Computed values

We ran DFT-r2SCAN on CN(010) surface (Pnnm) (film 15.8 angstroms in thickness) and found that its ⟨d$_{NN}$⟩ is 1.415 Å, its z$_{max}$ − z$_{min}$ of the slab's atomic positions is 14.02 Å and its minimum interatomic distance is 1.376 Å.
We ran DFT-r2SCAN on D022 MoNi$_{3}$(100) surface (film 7.1 angstroms in thickness) and found that its ⟨d$_{NN}$⟩ is 2.438 Å, its z$_{max}$ − z$_{min}$ of the slab's atomic positions is 5.334 Å and its minimum interatomic distance is 2.400 Å.
We ran DFT-r2SCAN on CoZnSn(100) surface (Ama2) (film 10.3 angstroms in thickness) and found that its ⟨d$_{NN}$⟩ is 2.460 Å, its z$_{max}$ − z$_{min}$ of the slab's atomic positions is 8.704 Å and its minimum interatomic distance is 2.421 Å.
We ran DFT-r2SCAN on the (100) surface of La2SbO2 (I4/mmm) (8.0 Å film) and found that its ⟨d$_{NN}$⟩ is 2.398 Å, its z$_{max}$ − z$_{min}$ of the slab's atomic positions is 6.106 Å and its minimum interatomic distance is 2.225 Å.
We ran DFT-r2SCAN on the (100) surface of CuInTe2 (Pmn21) (8.8 Å film) and found that its ⟨d$_{NN}$⟩ is 2.602 Å, its z$_{max}$ − z$_{min}$ of the slab's atomic positions is 7.086 Å and its minimum interatomic distance is 2.513 Å.
When Rb$_{2}$PdSSe(100) surface (Imm2) (film 7.4 angstroms in thickness) is calculated with DFT-r2SCAN, the ⟨d$_{NN}$⟩ is 2.702 Å, the z$_{max}$ − z$_{min}$ of the slab's atomic positions is 6.376 Å and the minimum interatomic distance is 2.226 Å.
We ran DFT-HSE06 on ordered CdS$_{0.4}$Se$_{0.6}$(11$\bar{2}$0) surface (R3m) (film 8.5 angstroms in thickness) and found that its ⟨d$_{NN}$⟩ is 2.545 Å, its z$_{max}$ − z$_{min}$ of the slab's atomic positions is 6.971 Å and its minimum interatomic distance is 2.467 Å.
We ran DFT-HSE06 on the (001) surface of CaO2 (Immm) (11.4 Å film) and found that its ⟨d$_{NN}$⟩ is 1.766 Å, its z$_{max}$ − z$_{min}$ of the slab's atomic positions is 9.175 Å and its minimum interatomic distance is 1.465 Å.
We ran DFT-r2SCAN on the (100) surface of CoSi (Pnma) (7.9 Å film) and found that its ⟨d$_{NN}$⟩ is 2.299 Å, its z$_{max}$ − z$_{min}$ of the slab's atomic positions is 7.263 Å and its minimum interatomic distance is 2.270 Å.
We ran DFT-r2SCAN on Sc$_{4}$ZrNi$_{5}$(110) surface (P4/mmm) (film 4.4 angstroms in thickness) and found that its ⟨d$_{NN}$⟩ is 2.478 Å, its z$_{max}$ − z$_{min}$ of the slab's atomic positions is 2.404 Å and its minimum interatomic distance is 2.475 Å.
We ran DFT-PBEsol on CeRuAsO(100) surface (P4/nmm) (film 4.1 angstroms in thickness) and found that its ⟨d$_{NN}$⟩ is 2.272 Å, its z$_{max}$ − z$_{min}$ of the slab's atomic positions is 2.931 Å and its minimum interatomic distance is 2.194 Å.
When Ti$_{6}$RuFe(100) surface (I4/mmm) (film 6.3 angstroms in thickness) is calculated with DFT-r2SCAN, the ⟨d$_{NN}$⟩ is 2.565 Å, the z$_{max}$ − z$_{min}$ of the slab's atomic positions is 4.265 Å and the minimum interatomic distance is 2.460 Å.